ScTi4N5 in C2/m, spin-orbit: if heavy by anisotropic Eliashberg theory in r2SCAN → superconducting temperature by anisotropic Eliashberg theory in r2SCAN, with any correction for spin-orbit coupling 6.3 K
MgSr3Si2O8 in C2/c by r²SCAN → share of the positive part of the expansion at 300 K that modes with a negative Grüneisen parameter cancel, by r2SCAN 0.00 %, mean linear thermal expansion at 300 K in the full quasi-harmonic approximation by r2SCAN 11.0 10⁻⁶/K, mismatch between 5 × 10⁻⁶/K and the mean linear thermal expansion from 300 to 1000 K by r2SCAN 6.76 10⁻⁶/K
Fe3CoB4 in Pm by r²SCAN → volume 8.0 Å³/atom
Ta4Sr3O12 in Im-3 by Eliashberg theory (on r2SCAN's linear response, with PBEsol's spin-orbit correction) → Sommerfeld coefficient γ in r2SCAN, with any correction for spin-orbit coupling 9.89 mJ/(mol K²), superconducting temperature by anisotropic Eliashberg theory in r2SCAN, with any correction for spin-orbit coupling 0.0 K, electron-phonon coupling λ 0.21, superconducting temperature by isotropic Eliashberg theory in r2SCAN, with any correction for spin-orbit coupling 0.0 K, product of λ and the phonons' mean square energy in r2SCAN, with any correction for spin-orbit coupling 512 meV², logarithmic mean energy of the phonons that couple 35.0 meV